Computed values

pristine Si₀.₅Ge₀.₅(100) with buckled dimers in a p(2×2) arrangement, C atom (bonded to O and 2 C, and to Ge of the surface) of intact adsorbed hexafluoroacetylacetone (enol), adsorbate coverage of 0.82 per nm² by r2SCAN ΔSCF on r2SCAN+rVV10 geometries (remark: its lab check passed, but had no case like this; one random arrangement of the alloy) → C 1s core-electron binding energy (CEBE) from the adsorbate-free substrate's vacuum level on a scale anchored to one measured line 291.25 eV
reaction AlCpCl2* → AlCl2* + (Cp)* on Al-terminated Al3Ta(110) by harmonic transition-state theory on rev-vdW-DF2 (remark: this method missed its lab check on barriers; the saddle has no imaginary mode on a rigid slab) → base-10 logarithm of the forward reaction rate constant in s⁻¹ at 200 °C 6.5, base-10 logarithm of the forward reaction rate constant in s⁻¹ at 300 °C 7.6, base-10 logarithm of the forward reaction rate constant in s⁻¹ at 400 °C 8.4, log10 of the backward rate constant in site⁻¹ s⁻¹ at 300 °C and unit coverages 10.6, log10 of the reaction probability per gas-surface collision at 300 °C 0.0
OH⁻ + Sr(OH) fragmentation channel of gas-phase Sr(OH)₂⁻ by ωB97M-V//ωB97X-D3(BJ) (remark: not checked against measurements) → E_diss at 0 K 3.10 eV
amorphous-phase MgSiO₃, reaction Si-O + H2O → Si-OH + H-O of one molecule with one Si-O bond, bond with min. ETS among those tested by rev-vdW-DF2 on r2SCAN+rVV10 geometries (remark: barely checked against measurements; a learned potential made the glass; probably about 0.2 eV too low, to judge by coupled cluster on molecules; the search is unsure in glasses with a metal; the attacked bond doesn't fully break; includes the molecule's move from another atom, where it may react more easily) → ΔE‡ relative to the molecule's lowest minimum beside the bond 0.50 eV
Hf-doped rutile TiO₂ (1 Hf replacing Ti in 8 formula units), coherent epitaxial (101) film on RuO₂ substrate, space group P1̄, parent rutile axes by r2SCAN+rVV10 (remark: this method missed its lab check; for one orientation of the dopants; r2SCAN+rVV10 missed a lab check of how strain shifts anatase's soft mode; undoped rutile TiO2 comes out much too soft) → soft-mode frequency along the a axis 43 1/cm, polar soft-mode frequency ωSM along b 43 1/cm, soft-mode frequency along the c axis 43 1/cm, proportion of the ionic dielectric response along a arising from the soft phonon 0.57, relative contribution of the soft mode to the lattice dielectric constant along b 0.46, soft-mode fraction of the ionic dielectric constant along c 0.28
zinc blende AlN with Ca on 8.33% of the cation sites and Ti on 8.33% of the cation sites, stress-free, one quasi-random Al40Ca4Ti4N48 cell by r2SCAN+rVV10 (remark: not checked against measurements) → relative energy with respect to the wurtzite phase 51.7 meV per formula unit
complex formation in water (C₄H₄O₄²⁻ + [Ru(H₂O)₆]³⁺ ⇌ [Ru(C₄H₅O₄)(OH)(H₂O)₄]⁺ + H₂O), ligand, in any protonation state: succinate by ωB97M-V/SMD//B3LYP-D4 with 12 explicit outer waters (remark: this method missed its lab check; the method's mean absolute error on like measurements is 1.8 log units) → decadic logarithm of the complexation constant at 25 °C 6.5, ΔG° of reaction at 25 °C -37.3 kJ/mol
amorphous InGaZn₄O₇ layer capped with amorphous HfO₂, at interface 2 by HISS (remark: one small model of the interface; the same calculation in HSE06 missed its lab check) → ΔEV, EV(a-InGaZn₄O₇) − EV(a-HfO₂) 0.05 eV, conduction band minimum of amorphous HfO₂ relative to the conduction band minimum of amorphous InGaZn₄O₇ 2.91 eV
Ru in #194, silicon as a solute on the (0001) face, (011̄9) vicinal, no reconstruction, average terrace width 10.5 Å, alternating A/B steps, first-layer Si_Ru at the base of step B (close-packed, triangular microfacet), 1 Si/8.1 Å of step by GGA-PBEsol → Δz above the unrelaxed step-edge atoms -2.10 Å, signed horizontal distance from the ideal, unrelaxed step edge (downhill positive) 0.87 Å, minimum Si-Ru distance 2.51 Å
amorphous In-Ga oxide (In:Ga = 1:1), In atom (neighbours O at 2.08, 2.16, 2.21, 2.21, 2.26 and 2.32 Å; nearest metal Ga at 3.14 Å; 4.16 Å from the defect) at an O vacancy (charge +1; the missing O was bonded to 2 In and 1 Ga; nearest metals In at 2.1 Å, In at 2.3 Å, Ga at 3.3 Å, In at 3.4 Å and In at 3.6 Å) by LAK on r2SCAN geometries (remark: not checked against measurements; a learned potential made the glass; it may ionize in a larger cell; the isotropic part lacks core polarization; this form is never the stable one in HSE06) → isotropic ¹¹⁵In HFCC 137 MHz, A_min(¹¹⁵In) (hyperfine principal value of smallest magnitude) 135 MHz, ¹¹⁵In A-tensor principal value (middle by absolute value) 136 MHz, ¹¹⁵In hyperfine coupling tensor principal component (largest in magnitude) 139 MHz
C in Fd-3m, interstitial H, charge -1 by HSE (remark: from a small supercell, whose images affect the defect strongly) → interatomic separation r(H-C) for the 2 C atoms closest to H 1.15 Å, spring constant along the H–C axis for each of the 2 nearest C atoms 2.9 eV/Å², 3rd to 8th shortest H–C interatomic distance 1.99 Å, radial force constant per pair for the 3rd to 8th shortest H–C distances 4.6 eV/Å²
initially clean Cu(111) after adsorption of 13.7 N atoms per nm², reaction N(g) → N(surface), surface unit cell of 0.66 nm² by rev-vdW-DF2//r2SCAN+rVV10 (remark: r2SCAN+rVV10 missed its lab check; a rebuilt layer, which a real surface needn't reach) → coverage-averaged reaction energy, 0 → this coverage -4.05 eV
Cu(Me-amd) adsorbed on Al-terminated θ-CuAl2(001), Me-amd: N,N'-dimethylacetamidinate by rev-vdW-DF2 (remark: some starts fell apart, so it may be short-lived) → shortest bond between an Cu atom of the adsorbate and an Cu atom of the surface 2.33 Å, d_min(Cu–Al), adsorbate Cu to surface Al 2.51 Å, d_min(N–Al), adsorbate N to surface Al 1.95 Å, Cu–N bond distance in the adsorbate 1.90 Å, longest C-N bond length in the adsorbate 1.46 Å, r(C–C) within the adsorbate 1.51 Å
AlN, layered hexagonal, buckling suppressed by constraint, Sc dopant on 8.33% of cation sites, lattice-matched in plane to wurtzite (0001), biaxially strained by -3%, one SQS supercell (Al₄₄Sc₄N₄₈) by GGA-PBEsol (remark: not checked against measurements) → lattice constant a 3.056 Å, c-axis lattice constant 4.584 Å
the aqueous equilibrium [FeCl2(H2O)4]⁺ ⇌ [FeCl2(OH)(H2O)2] + H2O + H⁺ by r2SCAN-D4/SMD//B3LYP-D4 with 12 explicit outer waters (remark: the same calculation in ωB97M-V/SMD missed its lab check; the method's mean absolute error on like measurements is 2.6 log units) → pK_a at 25 °C 0.7
low-density amorphous InGaZnO₄ (5.53 g/cm³), O atom (neighbours Ga at 1.90 Å (which has 5 O), Zn at 2.03 Å (5 O), In at 2.11 Å (3 O), Ga at 2.30 Å (5 O); 4.08 Å from the defect) at an O vacancy holding one H (charge 0; as H on metal; the missing O was bonded to 2 In, 1 Ga and 1 Zn; nearest metals Zn at 1.6 Å, In at 2.1 Å, In at 2.7 Å, Ga at 3.2 Å and Zn at 3.5 Å) by r²SCAN (remark: a learned potential made the glass; this form is never the stable one in HSE06) → s-like net spin within the atom's PAW radius 0.003 electrons, p-electron spin moment of the atom within its PAW sphere 0.058 electrons